Calculated properties

- monoclinic HfO2 (space group P21/c), Si on Hf's site next to a vacancy of O, on the O site with 3 Hf neighbours at a mean 2.08 Å, net spin 0 μB at charge -2 and 1 μB at charge -3, in a metastable form at charge -3: r2SCAN meta-GGA (remark: a lower electronic state was found; it has rearranged away from the named sites; one charge is never the lowest (negative U); from an extrapolated curve; such barriers missed their lab check, and real ones can be far lower) Eb (Marcus), electron capture, q = -2 0.22 eV
- diamond cubic Si (space group Fd-3m), Bi on Si's site next to Te on Si's site, net spin 1 μB at charge +2 and 0 μB at charge +1: DD-r2SCAN (remark: one charge is never the lowest (negative U); it has rearranged away from the named sites; the pair isn't bound at some charges; other motions may carry the capture; such barriers missed their lab check, and real ones can be far lower) Eb (Marcus), electron capture, q = +2 0.25 eV
- ordered Hf0.5Zr0.5O2 (space group Pc, #7), O vacancy next to Zr-site La, at an O site coordinated by 1 Hf and 2 Zr (mean distance 2.11 Å), magnetic moment 0 μB in charge state +1 and 1 μB in charge state 0: HSE06 hybrid DFT (remark: such barriers missed their lab check, and real ones can be far lower) Eb (Marcus), electron capture, q = +1 0.07 eV